rock salt hafnium(III) nitride in #225 by PBEsol => λ 0.715, electron mean free path at 300 K 6.032 nm
ordered Ti0.75Zr0.25Ru in #47, with the lattice vectors of Ti3NbRu4 by PBEsol => λ 0.157, electron mean free path at 300 K 29.59 nm
IrW7 in #200 by r²SCAN => λ 0.743, electron mean free path at 300 K 3.430 nm
AlHfZrC in #164 by PBEsol (remark: doubtful) => λ 0.223
Al3Cu2Rh in #65 by r²SCAN => λ 0.246, electron mean free path at 300 K 19.86 nm
Mo2TiNb in #216, with the lattice vectors of NbWMo2 by r²SCAN => λ 0.661, electron mean free path at 300 K 4.337 nm
Zr3ScN4 in #221 by PBEsol => λ 0.527, electron mean free path at 300 K 7.827 nm
RhRuZrMg in #216 by r²SCAN => λ 0.268, electron mean free path at 300 K 10.34 nm
TiNbCN in #10, with the lattice vectors of VTiCN by PBEsol => λ 0.735, electron mean free path at 300 K 6.019 nm
hexagonal close-packed elemental magnesium, -1.2% uniaxial deformation along [11-20] by PBEsol => λ 0.239, electron mean free path at 300 K 26.26 nm; vs observed: unstrained Mg (P63/mmc): electron–phonon coupling constant 0.28 (point-contact (transport-like) lambda, free-electron model, point-contact spectroscopy)
AuLa2Si in #38 by r²SCAN => λ 0.831, electron mean free path at 300 K 2.459 nm
Nb2Ta2CN3 in #38 by r²SCAN => λ 0.304, electron mean free path at 300 K 6.457 nm
TiTaCN in #25 by PBEsol (remark: doubtful) => λ 1.254, electron mean free path at 300 K 1.340 nm
rutile ruthenia, +0.5% uniaxial deformation along [100] by PBEsol => λ 0.916, electron mean free path at 300 K 4.346 nm
ZnMo in #11 by PBEsol => λ 0.338, electron mean free path at 300 K 8.188 nm
ZnSc2Sb in #38, with the lattice vectors of Y2ZnSb by PBEsol => λ 0.384, electron mean free path at 300 K 3.480 nm